Calculated properties

Q: What does harmonic transition-state theory on RPBE//rev-vdW-DF2 give for the reaction Mo(CH2CHCH2)Cp(CO)2* → Mo(cyclo[CCHCHCHCH])(CH2CHCH2)(CO)2* + H* on Mo(110) precovered with 4.6 H per nm² (1.75 nm² cell) (remark: the barrier may be far too high, as the path may not begin at the reactant's lowest pose; may be too fast, as any rise to the separated fragments isn't counted)?
A: The log10 γ (reaction probability per gas-phase collision with the surface, no blocking by the layer, 300 °C) is 0.0.

Task: estimate the harmonic transition-state theory on RPBE//rev-vdW-DF2 result for the elementary step O₂* → 2O* on Ru(10-15) in the presence of 5.9 C₂H₅* per nm² (1.35 nm² cell) (remark: the layer has a lower arrangement that the search missed; the layer rearranges into a higher form than its reference, and a lower one may exist; the search may have missed a lower arrangement of the layer; any barrier to entering the layer is left out).
Answer: log10 γ (reaction probability per gas-phase collision with the surface, no blocking by the layer, 300 °C) 0.0

Q: What does harmonic transition-state theory on RPBE//rev-vdW-DF2 give for the reaction C2H4* → CH2CH* + H* on Ir(111) precovered with 7.8 CH per nm² (1.03 nm² cell) (remark: any barrier to entering the layer is left out)?
A: The log10 γ (reaction probability per gas-phase collision with the surface, no blocking by the layer, 300 °C) is -9.7.

Task: estimate the harmonic transition-state theory on optB88-vdW//rev-vdW-DF2 result for C₂H₂* → CHC* + H* on Rh(111) already carrying 4.0 × 10¹⁴ CH₃C/cm² (1.01 nm² cell) (remark: the same calculation in rev-vdW-DF2 missed its lab check on clean surfaces' barriers; any barrier to entering the layer is left out).
Answer: log10 γ (reaction probability per gas-phase collision with the surface, no blocking by the layer, 300 °C) 0.0